DFT results

thermally activated ALD of ruthenium on Ru(0001) using Ru(η6-C6H5Et)(η4-1,3-C6H8)/(CH3)2NNH2 cycles, doses: 10 Pa for 2 s then 100 Pa for 10 s, with 5 s purges, PhEt: ethylbenzene, chd: 1,3-cyclohexadiene by a mean-field microkinetic model on RPBE//rev-vdW-DF2 (worse than guessing on published processes) (remark: this model missed its lab check; the model has no sink for the precursor's carbon, so any that stays limits growth; no growth of Ru; that may be false, as this functional puts deposition too far uphill) -> net growth per cycle of ruthenium at a deposition temperature of 300 °C 0.00 atoms/nm², net growth per cycle of ruthenium at a deposition temperature of 400 °C 0.00 atoms/nm²
thermally driven ALD of RuSi (pulse order: [RuCl2(CO)3]2, SiH2I2) on the CsCl-type RuSi(110) surface terminated by ruthenium and silicon, doses: 10 Pa for 2 s then 100 Pa for 10 s, with 5 s purges by a mean-field microkinetic model on rev-vdW-DF2 (worse than guessing on published processes) (remark: this model missed its lab check; growth from the precursor alone may be false; the model has no sink for the precursor's carbon, so any that stays limits growth; some by-products' volatility is assumed; unlimited, CVD-like growth from an endless supply of gas, off the film's composition; the amount may depend on the film's assumed reach; the outcome rests on a by-product's vapour pressure, which is very unsure) -> net growth per cycle of ruthenium at a deposition temperature of 400 °C 71 atoms/nm², net growth per cycle of silicon at a deposition temperature of 400 °C 110 atoms/nm²